Calculated properties

Crystal, Symmetry, Case, Functional, Result
Ba2Au2Sn, Immm, "(100) surface, 9.5 Å film", r²SCAN, mean distance to the nearest neighbour 2.995 Å; distance between the film's outermost nuclei 7.527 Å; shortest distance between two atoms 2.697 Å
Au8Ag3Ga2 (110) surface, "Cmmm, No. 65", 20.9 Å film, r²SCAN, mean distance to the nearest neighbour 2.658 Å; distance between the film's outermost nuclei 19.20 Å; shortest distance between two atoms 2.489 Å
SrNi2ZnF8 (010) surface, "Cmmm, No. 65", 10.5 Å film, HSE06, mean distance to the nearest neighbour 2.029 Å; distance between the film's outermost nuclei 9.481 Å; shortest distance between two atoms 1.940 Å
Sc6Sn2O, -, "(0001) thin film, about 10 Å thick (on the ordered crystal's own axes), with Y for the outermost Sc", PBEsol, mean distance to the nearest neighbour 2.440 Å; height between the outermost atoms 8.142 Å; distance from a replaced site to the nearest atom of the rest of the film 2.370 Å
NaSO2Br (010) surface, "P21/m, No. 11", 11.0 Å film, PBEsol, mean distance to the nearest neighbour 1.896 Å; distance between the film's outermost nuclei 9.881 Å; shortest distance between two atoms 1.469 Å
Co2PtNi4 (010) surface, "Imm2, No. 44", 7.0 Å film, PBEsol, mean distance to the nearest neighbour 2.406 Å; distance between the film's outermost nuclei 5.352 Å; shortest distance between two atoms 2.335 Å
CaPt2GaSn (101) surface, "P4/nmm, No. 129", 7.9 Å film, r²SCAN, mean distance to the nearest neighbour 2.605 Å; distance between the film's outermost nuclei 7.253 Å; shortest distance between two atoms 2.454 Å
CdSiP2, I-42d, "(110) surface, 14.0 Å film", HSE06, mean distance to the nearest neighbour 2.306 Å; distance between the film's outermost nuclei 13.05 Å; shortest distance between two atoms 2.129 Å
L21 YAu2In (110) surface, -, 4.9 Å film, r²SCAN, mean distance to the nearest neighbour 2.908 Å; distance between the film's outermost nuclei 2.836 Å; shortest distance between two atoms 2.868 Å
RbAgHgSe2, C2/m, "(010) surface, 8.8 Å film", r²SCAN, mean distance to the nearest neighbour 2.719 Å; distance between the film's outermost nuclei 8.529 Å; shortest distance between two atoms 2.453 Å
Na4BaAs2 (10-11) surface, "R-3m, No. 166", 12.8 Å film, HSE06, mean distance to the nearest neighbour 2.947 Å; distance between the film's outermost nuclei 11.60 Å; shortest distance between two atoms 2.820 Å
Mg5Au6Ga, Immm, "(001) surface, 6.9 Å film", r²SCAN, mean distance to the nearest neighbour 2.771 Å; distance between the film's outermost nuclei 4.742 Å; shortest distance between two atoms 2.722 Å
scandium sesquitelluride (Sc2Te3), "C2/m, No. 12", "(010) surface plane, 18.2 Å film", HSE06, mean distance to the nearest neighbour 2.866 Å; distance between the film's outermost nuclei 16.68 Å; shortest distance between two atoms 2.776 Å
Ru2PtCuAl2 (110) surface, "P4/mmm, No. 123", 6.4 Å film, r²SCAN, mean distance to the nearest neighbour 2.529 Å; distance between the film's outermost nuclei 4.379 Å; shortest distance between two atoms 2.470 Å
PdCuGa, -, "(100) thin film, about 8 Å thick, with Ag for the outermost Cu", PBEsol, mean distance to the nearest neighbour 2.563 Å; height between the outermost atoms 7.058 Å; distance from a replaced site to the nearest atom of the rest of the film 2.686 Å
TlCdSbBr6 (11-20) surface, "P312, No. 149", 3.6 Å film, HSE06, mean distance to the nearest neighbour 2.651 Å; distance between the film's outermost nuclei 3.444 Å; shortest distance between two atoms 2.568 Å
Sc3AgAl3Ge2 (10-10) surface, "P-62m, No. 189", 5.8 Å film, r²SCAN, mean distance to the nearest neighbour 2.674 Å; distance between the film's outermost nuclei 4.623 Å; shortest distance between two atoms 2.610 Å
BeZnTe2, Cm, "(010) surface, 6.2 Å film", HSE06, mean distance to the nearest neighbour 2.454 Å; distance between the film's outermost nuclei 4.592 Å; shortest distance between two atoms 2.368 Å
Zr2Pt3Si4, Cmce, "(110) surface, 7.6 Å film", r²SCAN, mean distance to the nearest neighbour 2.475 Å; distance between the film's outermost nuclei 6.624 Å; shortest distance between two atoms 2.350 Å
HfTiS2Se2, "C2/m, No. 12", "two-dimensional (2D) nanosheet, 1 layer", HSE06+D3, mean distance to the nearest neighbour 2.490 Å; height between the outermost atoms 3.116 Å; lattice constant a 3.582 Å; lattice constant b 6.196 Å
RbMgCrF6, P312, "(11-20) surface, 10.5 Å film", HSE06, mean distance to the nearest neighbour 1.978 Å; distance between the film's outermost nuclei 10.05 Å; shortest distance between two atoms 1.803 Å
SrAu6Ge (11-20) surface, "R-3m, No. 166", 13.7 Å film, r²SCAN, mean distance to the nearest neighbour 2.634 Å; distance between the film's outermost nuclei 12.65 Å; shortest distance between two atoms 2.448 Å
CsKC2 (010) surface, "Pnma, No. 62", 14.6 Å film, HSE06, mean distance to the nearest neighbour 2.163 Å; distance between the film's outermost nuclei 11.97 Å; shortest distance between two atoms 1.256 Å
Hf3Si, -, "(100) film, about 11 Å thick, with Ti for the outermost Hf", PBEsol, mean distance to the nearest neighbour 2.679 Å; height between the outermost atoms 9.893 Å; distance from a replaced site to the nearest atom of the rest of the film 2.591 Å